Computed values

formula & space group & system & theory & result \\
\hline
CdScPS & R3m & - & PET-OMAD-S (machine-learned potential) & Voigt–Reuss–Hill shear modulus 9.76 GPa; Hill Young's modulus EH 27.88 GPa; elastic stiffness constant C11 77.86 GPa; elastic stiffness constant C12 55.02 GPa; elastic stiffness constant C13 54.37 GPa; elastic stiffness constant C33 98.99 GPa \\
BaHOBr & P6_3mc, No. 186 & lattice parameters set to SrHOBr values & DFT (PBEsol) & Voigt–Reuss–Hill shear modulus 11.27 GPa; Hill Young's modulus EH 31.73 GPa; elastic stiffness constant C11 69.22 GPa; elastic stiffness constant C12 55.89 GPa; elastic stiffness constant C13 41.69 GPa \\